First-principles data

According to r²SCAN, SrCaO2 in P4/mmm (at 300 K) has a lattice thermal conductivity within one 100 nm grain (a) of 4.6 W/(m K), a lattice thermal conductivity within one 100 nm grain (b) of 4.6 W/(m K) and a lattice thermal conductivity within one 100 nm grain (c) of 3.8 W/(m K).